We ran r²SCAN+D3(BJ) on Ge on the Al site (GeAl) (site 4 of 4) in Al₄Se₃S (P3m1) (1 out of 16) and found that its calculated widest gap near the Fermi level is 1.115 eV and its calculated gap between filled and empty levels is 0.000 eV.
We ran WC on the neutral Ba self-interstitial (Baᵢ) in β-Fe₂BaS₄ (28 atoms/cell) and found that its calculated widest gap near the Fermi level is 0.504 eV and its calculated gap between filled and empty levels is 0.000 eV.
We ran PBEsol on Sc6InN7 (C2/m) and found that its calculated widest gap near the Fermi level is 0.455 eV and its calculated gap between filled and empty levels is 0.455 eV.
When Ce substituting for Sn (6-fold site) in Sn3N4 (I41/amd) (1 in 12) is calculated with B3LYP, the calculated widest gap near the Fermi level is 1.837 eV and the calculated gap between filled and empty levels is 1.837 eV. Experiment gives undoped Sn3N4 (γ, spinel, Fd-3m) a band gap of 1.6 eV (direct, approximate).
When FeMg₃F₈ (Cmmm) is calculated with r2SCAN, the calculated widest gap near the Fermi level is 1.967 eV and the calculated gap between filled and empty levels is 1.357 eV.
When ZrHfS₂Se₂ (P3m1) (ε_biaxial = +2.4%, strain plane (0001)) is calculated with HSE06, the calculated widest gap near the Fermi level is 1.270 eV and the calculated gap between filled and empty levels is 1.270 eV.
When Ga₄TeSe₂S (P3m1) is calculated with GLLB-SC, the calculated widest gap near the Fermi level is 0.941 eV and the calculated gap between filled and empty levels is 0.941 eV.
We ran WC on N substituting for O (site 4 of 4) in BaSrTi2O6 (P4mm) (4.17% N) and found that its calculated widest gap near the Fermi level is 1.311 eV and its calculated gap between filled and empty levels is 0.000 eV. Measurements on Ba0.5Sr0.5TiO3 (alloy, Pm-3m) find an optical gap of 3.96 eV (film).
We ran HSE06@PBE on Sb on the Zn site (SbZn) (site 1 of 4) in Zn₄CdSSe₄ (Cm) (1 out of 12) and found that its calculated widest gap near the Fermi level is 0.969 eV, its calculated gap between filled and empty levels is 0.872 eV, its net spin moment of the cell is 1 μB and its largest spin moment on one atom is 0.229 μB.
We ran PBE on Zr on the Y site (ZrY) in YLaO₃ (P3m1) (with 25% zirconium) and found that its calculated widest gap near the Fermi level is 2.957 eV and its calculated gap between filled and empty levels is 0.139 eV.
When the neutral S vacancy (VS) in ZnS (Imm2) (biaxial ε∥ = +0.75% on (110), 32 atoms/cell) is calculated with PBE0@PBE, the calculated widest gap near the Fermi level is 3.581 eV and the calculated gap between filled and empty levels is 3.581 eV. In the lab, undoped ZnS (sphalerite, F-43m) shows a band gap of 3.54 eV (298 K).
When 2H-NbLiS₂ is calculated with PBEsol, the calculated widest gap near the Fermi level is 0.659 eV and the calculated gap between filled and empty levels is 0.659 eV.
When C on the N site (CN) (next to 1 Al, 1 Ga and 2 In) in Al₃Ga₂InN₆ (Cm) (1 out of 18) is calculated with PBEsol (remark: doubtful: two programs disagree under PBEsol), the calculated widest gap near the Fermi level is 1.230 eV and the calculated gap between filled and empty levels is 0.176 eV.
We ran HSE06 on Ni on the Zn site (NiZn) (site 1 of 5) in Zn₅CdO₆ (P3m1) (1 out of 15) (remark: doubtful: the moment doesn't fit the electron count, so bands are partly filled on this k-mesh) and found that its calculated widest gap near the Fermi level is 1.609 eV, its calculated gap between filled and empty levels is 0.000 eV, its net spin moment of the cell is 2.222 μB and its largest spin moment on one atom is 1.733 μB.
We ran B3LYP on As on the Se site (AsSe) in Cd₂SeTe (P4̄m2) (1 out of 8) (remark: doubtful) and found that its calculated widest gap near the Fermi level is 0.580 eV.
When the neutral Mg vacancy (VMg) in spinel In₂MgO₄ (Fd3̄m) (28 atoms/cell) is calculated with HSE06, the calculated widest gap near the Fermi level is 1.687 eV, the calculated gap between filled and empty levels is 1.449 eV, the net spin moment of the cell is 2 μB and the largest spin moment on one atom is 0.442 μB.